compound  space group  system  theory  remark  highest power factor over relaxation time (with a coefficient of at least 100 microvolt per K, 300 K) [×10¹⁰ W/(m K² s)]
CdAsP  I2_12_12_1, no. 24  electrons as charge carriers  r²SCAN+SOC  The undoped crystal's own electrons and holes change the coefficient by 10 μV/K or more up to 10¹⁸ per cm³ at 900 K, and the second set's often at heavier doping and lower temperature too. Those values hang on the gap, and on giving electrons and holes the same relaxation time. r2SCAN usually makes a gap too narrow. HSE06 gives these bands a gap of 1.16 eV  5.1